DFT results

| Compound | Space group | Case | Method | Remark | Result |
|---|---|---|---|---|---|
| orthorhombic As₂Ga₂In₅P₅ | Imm2 | neutral Va_{Ga} (next to 4 P), relative to the pure elements, supercell of 28 atoms | PET-MAD-S 1.6 (machine-learned potential) | - | formation enthalpy 4.5 eV |
| tetragonal Ag₂SrTe₂ | I4/mmm | (100) surface, film 8.4 angstroms in thickness | DFT-HSE06 | - | electron affinity χ 3.4 eV |
| ZnInF5 | C2/c | - | DFT-HSE06 | - | theoretical largest gap near E_F 5.556 eV; theoretical energy separation between the highest filled and lowest empty states 5.556 eV |
| rhombohedral Pb₂SeSn₂Te₃ | R3̄m | neutral Va_{Se}, relative to the pure elements, supercell of 32 atoms | r2SCAN+rVV10 | - | formation enthalpy 2.5 eV |
| monoclinic Sb₆Sc₅Zr | C2/m | (010) surface, film 18.4 angstroms in thickness | DFT-HSE06 | - | E_vac − E_F 3.9 eV |
| triclinic Ge₃SSeSnTe₂ | P1 | - | DFT-PBEsol | - | B_0 45 GPa |
| tetragonal NbW | P4/nmm | (001) surface, film 19.4 angstroms in thickness | DFT-PBEsol | - | DOS within ~0.2 eV of E_F 0.987 states/eV per atom |
| tetragonal rubidium calcium chloride | P4/mbm | (101) surface, film 4.4 angstroms in thickness | HSE12 | - | theoretical lowest direct bandgap 6.764 eV |
| monoclinic Ge₃Te₄ | C2/m | - | DFT (LDA) | doubtful: it includes the strain energy of another functional's geometry | formation enthalpy 0.0 eV atom⁻¹ |
| monoclinic Mn₂Na₃O₆Sb | C2/m | - | r2SCAN+rVV10 | - | maximum local spin moment 4.370 μB |
| Zr3TiNi4Ge4 | P-43m | - | DFT-PBEsol | - | polycrystalline longitudinal sound velocity 6.063 km s⁻¹; polycrystalline transverse sound velocity 3.445 km s⁻¹; Debye temperature Θ_D from the average sound velocity 452.5 K |
| tetragonal NbSnZr | I4/mmm | (100) surface, film 8.0 angstroms in thickness | DFT-HSE06 | - | DOS within ~0.2 eV of E_F 0.899 states/eV per atom |